Calculated properties

Formula; Space group; Theory; Result; measured
NiV23Sc4Ge24; C2; r2SCAN meta-GGA; "density 6.71 g/cm³; energy above competing phases 17 meV/atom; cohesive energy 4.71 eV/atom; states at Fermi level 0.31 per eV per atom"; -
Zn2PtTi; F-43m; r2SCAN meta-GGA; "density 10.67 g/cm³; energy above competing phases 10 meV/atom; cohesive energy 3.93 eV/atom; states at Fermi level 0.38 per eV per atom"; -
NaCsSe; P4/nmm; r2SCAN+rVV10; "density 3.96 g/cm³; energy above competing phases -53 meV/atom; cohesive energy 2.88 eV/atom"; -
AgBiO2; P21/m; r2SCAN+D4; "density 8.26 g/cm³; energy above competing phases 23 meV/atom"; -
ordered Hf0.75Zr0.25N; Pm-3m; r2SCAN meta-GGA; "density 12.13 g/cm³; energy above competing phases 53 meV/atom; cohesive energy 7.43 eV/atom; states at Fermi level 0.30 per eV per atom"; -
NiPtSn4; P4/mmm; r2SCAN meta-GGA; "density 9.40 g/cm³; energy above competing phases 19 meV/atom; cohesive energy 4.17 eV/atom; states at Fermi level 0.33 per eV per atom"; -
Cu2MgSiSe4; Pmn21; r2SCAN+rVV10; "density 4.74 g/cm³; energy above competing phases 21 meV/atom; cohesive energy 3.83 eV/atom"; density = 4.676 g/cm³ (orthorhombic, single crystal, calculated from X-ray cell)
GaFeLi2O4; P2/m; r2SCAN meta-GGA; "density 4.72 g/cm³; energy above competing phases 45 meV/atom; cohesive energy 4.75 eV/atom"; -